Calculated properties

At the HSE06+D3(BJ) level, C₁₀H₈Br₂Fe in P2₁ shows a computed bandgap of 4.81 eV.

At the HSE level, Sn₃Bi₂Se₆ in P3̄1m shows a computed bandgap of 0.00 eV.

According to HSE, palmierite-type Ba3Nb2O8 in R-3m (+1% biaxial strain in the (0001) plane) has a computed bandgap of 6.13 eV.

At the GGA-PBEsol level, Zr₆CN₄O in C2 (-1.5% biaxial strain in the (001) plane) shows a computed bandgap of 0.00 eV.

According to HSE12s, CaAg₆Ge₂ in P4/mmm (+2% biaxial strain in the (001) plane, other dimensions held) has a computed bandgap of 0.00 eV.

According to HSE06+D3, NOBrF₄ in I4cm (at 1 GPa) has a computed bandgap of 3.10 eV.

At the N12-SX level, Ca₂WSeO₈ in P2/c (+0.75% uniaxial strain along [100]) shows a computed bandgap of 5.99 eV.

At the GGA-PBEsol level, Ba5SrLa2Sn8 in I4/mmm shows a computed bandgap of 0.00 eV.

At the HSE level, MgNi₅Sn in P4/mmm (on the lattice of MgPd5Sn) shows a computed bandgap of 0.00 eV.

According to GW (G₀W₀@r2SCAN), BaCaGeS₄ in P2₁/m (-1% uniaxial strain along [100]) has a computed bandgap of 4.24 eV.

At the DFT-LDA level, MgZn3S2Se2 in Pmm2 (on the lattice of CdZn3S2Se2) shows a computed bandgap of 1.86 eV.

According to DFT-LDA, ordered Cd₀.₂Zn₀.₈O in Immm (+4.5% uniaxial strain along [010], other dimensions held) has a computed bandgap of 0.40 eV.

At the AM05 level, VRh in P4/mmm (at 12 GPa) shows a computed bandgap of 0.00 eV.

According to HSE06@PBE, B1 MgS has a computed bandgap of 3.86 eV.

At the HSEsol level, Mn3Si2Te6 in P-31c (remark: not the ground state) shows a computed bandgap of 0.81 eV.

At the vdW-DF2 level, CaSbO₃ in R3̄ (+1.5% shear strain between [11-20] and [0001]) shows a computed bandgap of 1.18 eV.

According to rVV10, Mg6RuS6O2 in I4/mmm has a computed bandgap of 0.35 eV.

According to r²SCAN, CaH₂ in Fm3̄m (started as Pa-3) has a computed bandgap of 0.57 eV.

At the r²SCAN level, TaNb2Mo8 in C2/m (-1% biaxial strain in the (001) plane) shows a computed bandgap of 0.00 eV.

According to DFT-LDA, Zn5HgSe3Te3 in P3m1 has a computed bandgap of 0.19 eV.

According to HSE, Cs3SO4Br in P-43m has a computed bandgap of 4.92 eV.

At the HSE level, TaIrCo₄ in F4̄3m (+1.5% biaxial strain in the (001) plane) shows a computed bandgap of 0.00 eV.

According to mBEEF, FePt₁₂In₃ in P4/mmm has a computed bandgap of 0.00 eV.

At the GLLB-SC level, BaTiS₄ in C2/c shows a computed bandgap of 2.44 eV.